DFT results

## As₂CsMg₄P [P4/mmm], +2% biaxial strain in the (100) plane, other dimensions held
vdW-DF3-opt1 results
lowest optical phonon at the zone centre (negative if imaginary): 38.57 cm⁻¹

## CaLi₂OSe [P4/mmm]
PBEsol results
volume: 15.2 Å³ per atom

## Ta3Mo5 [Im-3m]
PBEsol results
bulk modulus: 257 GPa

## AlAsBa₂O₆ [Fm3̄m]
AM05 results
birefringence (extraordinary less ordinary index): 0.000

## perovskite LaO₃Y
r²SCAN results
lowest optical phonon at the zone centre (negative if imaginary): 64.33 cm⁻¹
mean electronic relative permittivity: 4.247
long-wavelength refractive index (mean over directions): 2.061

## Ga4PAsSb2 [Pmm2], +1.5% uniaxial strain along [010]
AM05 results
volume: 25.6 Å³ per atom

## GaHfRhRu [F4̄3m], +4.5% biaxial strain in the (001) plane, other dimensions held
LDA (VWN) results
density of states within about 0.2 eV of the Fermi level: 0.161 states/eV per atom
mean Fermi velocity: 3.923 10⁵ m/s

## Mo5Ir [Cmmm]
HSE06 results
remark: without LO-TO splitting
highest zone-center phonon: 273 cm⁻¹

## NbSe2Br2 [C2/m]
r2SCAN+D3(BJ) results
lowest optical phonon at the zone centre (negative if imaginary): 59.28 cm⁻¹

## ordered In₀.₆Ga₀.₂Al₀.₂Sb [R3m]
r²SCAN results
volume: 32.8 Å³ per atom

## Nb2InB2 [Cmmm]
PBEsol results
longitudinal speed of sound in a polycrystal: 5.827 km/s
transverse speed of sound in a polycrystal: 3.201 km/s
elastic Debye temperature: 446.3 K

## AsAuCs₂ [Cmcm], +1.5% biaxial strain in the (001) plane
AM05 results
calculated smallest direct gap: 0.970 eV